DFT-PBEsol predicts that Ge<sub>2</sub>Si<sub>2</sub>C in R3m has a lowest optical-branch frequency at the BZ center (negative for an imaginary mode) of 45.05 cm-1.
DFT (r2SCAN) predicts that SnCu<sub>2</sub>SiO<sub>6</sub> in Pmm2 (remark: not the ground state; doubtful: it relaxed to a cell whose proportions differ from the given one's by over 8%) has a lowest optical-branch frequency at the BZ center (negative for an imaginary mode) of 29.04 cm-1.